Simulation summary

Crystal, Symmetry, Method, Result
Ca₂TiGeO₆, No. 148, "lattice dynamics at Γ (perturbation theory in HSE06, with r2SCAN's k-mesh correction)", frequency of the lowest-lying optic mode at the zone centre 40 1/cm; maximum zone-center phonon frequency without the nonanalytic correction 851 1/cm
SbTeI, No. 156, r2SCAN+rVV10, frequency of the lowest-lying optic mode at the zone centre 65 1/cm; highest optical phonon frequency for q → 0 including the nonanalytic term 184 1/cm
CsPt₂O₃, No. 164, r2SCAN+rVV10, frequency of the lowest-lying optic mode at the zone centre 38 1/cm; highest optical phonon frequency for q → 0 including the nonanalytic term 611 1/cm
AuNbI₆, No. 163, r2SCAN+rVV10, frequency of the lowest-lying optic mode at the zone centre -17 1/cm; maximum zone-center phonon frequency without the nonanalytic correction 200 1/cm
CsAg₃TiS₄, No. 215, r2SCAN+rVV10, frequency of the lowest-lying optic mode at the zone centre 39 1/cm; highest optical phonon frequency for q → 0 including the nonanalytic term 451 1/cm
KCuCl₂, No. 12, r2SCAN+rVV10, frequency of the lowest-lying optic mode at the zone centre 74 1/cm; highest optical phonon frequency for q → 0 including the nonanalytic term 400 1/cm
Na₃LaBr₆, No. 146, r2SCAN+rVV10, frequency of the lowest-lying optic mode at the zone centre 46 1/cm; highest optical phonon frequency for q → 0 including the nonanalytic term 211 1/cm
CsFeO₂, No. 19, r2SCAN+U, frequency of the lowest-lying optic mode at the zone centre 36 1/cm; maximum zone-center phonon frequency without the nonanalytic correction 788 1/cm